Computed values

Compound, Symmetry, System, Method, Remark, Result
ZnSbBr, "Cmcm, no. 63", -, rev-vdW-DF2, -, magnetization M 0.00 Bohr magnetons per atom
Sn₁₆O₃₁Se, "Fmm2, no. 42", -, r2SCANh, -, calculated band-gap energy 1.40 eV
hafnium niobium antimonide HfNb₄Sb₄, "I4/m, no. 87", (110)-oriented surface, r²SCAN, -, E_surf 0.84 J/m^2
SrCa(O₂)₂, "C2, no. 5", -, DD-r2SCANH with spin-orbit coupling, -, E_g^dir − E_g (DD-r2SCANH) 0.54 eV
rubidium tin oxide Rb₄SnO₄, "P1̄, no. 2", (101̄)-oriented surface, "HSE06, as a correction to r2SCAN", -, HSE06 ionization potential 3.90 eV; depth of the HSE06 conduction band minimum below the vacuum level 0.14 eV
Ga₂GeSe, "I4̄2d, no. 122", -, G₀W₀@r2SCAN (with r2SCAN's spin-orbit coupling added), -, "calculated min. direct gap (G0W0, incl. SOC) 1.15 eV; lowest direct bandgap relative to the fundamental bandgap (one-shot GW with spin-orbit interaction) 0.00 eV"
LuRh7, Fm-3m, -, r²SCAN, -, r.m.s. velocity on the Fermi surface 5.42 10⁵ m/s; a-axis plasma frequency 6.74 eV; unscreened plasma frequency along b 6.74 eV; plasma frequency along the c axis 6.74 eV
TiPd7Pb2, I4/mmm, (001) surface, "RPA, on RPBE's structures", -, RPA adsorption energy of H -0.01 eV
cubic double perovskite Sr₂AlTaO₆(100) surface, -, -, r²SCAN, -, E_surf 1.43 J/m^2
Bi₄Te₅S, "C2/m, no. 12", -, r2SCAN+rVV10, -, average volume per atom 33.5 Å³ per atom
TiFePt₂ intermetallic, "I4/mmm, no. 139", -, r²SCAN, -, magnetization M 0.67 Bohr magnetons per atom
La2MgTiO6, P21/c, -, "HSE06, of the electrons alone, at long wavelengths", -, linear birefringence 0.031; n 2.112
barium calcium germanide BaCaGe, "Pnma, no. 62", -, r²SCAN, -, average volume per atom 33.3 Å³ per atom
C6H12O, Pc, V on C's site, "the study of a defect (r2SCAN+rVV10, along one configuration coordinate)", -, FWHM of the defect emission band at 300 K 0.67 eV; total Huang-Rhys (HR) factor of the defect centre 8.4
Ca3V4O13, C2/c, -, HSE, -, calculated band-gap energy 4.51 eV
Cu₄In intermetallic, "Imma, no. 74", -, r²SCAN, -, bulk modulus 131 GPa
scandium vanadium silicide Sc₃V₂Si₃, "P6₃/mcm, no. 193", (101̄0)-oriented surface, RPBE, -, RPBE-calculated nitrogen adsorption energy ΔE_N* -2.56 eV
Mg₇Cd₁₆Zn₈VSe₃₂, "P1, no. 1", -, r2SCAN+rVV10, the magnetic order is undecided, magnetization M 0.05 Bohr magnetons per atom
orthorhombic CaPbO₃, -, -, r2SCAN+rVV10, -, magnetization M 0.00 Bohr magnetons per atom
Bi8CuIn3Nb4O28, P1, (010) surface, r²SCAN, may be polar, E_surf 0.86 J/m^2
copper zinc fluoride CuZnF₅, "P2₁/c, no. 14", -, r²SCAN, -, modulus of rigidity (G) 22 GPa; Young's modulus of elasticity 57 GPa
manganese ruthenium silicide MnRu₆Si₅, "P3̄m1, no. 164", -, r²SCAN, -, calculated density 8.87 g/cc; decomposition energy ΔE_d (compound minus competing phases) 0 meV/atom; E_coh per atom 6.00 eV per atom; density of states at the Fermi energy 0.22 per eV per atom
LiAg₇Mg₁₆Al₈Te₃₂, "I4̄2m, no. 121", -, HSEsol, -, magnetization M 0.00 Bohr magnetons per atom
strontium gallium arsenide Sr₃Ga₂As₄, "C2/c, no. 15", -, "the study of doping limits (r2SCAN, against HSE06's band edges)", -, E_CBM − E_pin for n-type doping 0.12 eV; p-type Fermi-level pinning energy above the valence-band maximum -0.51 eV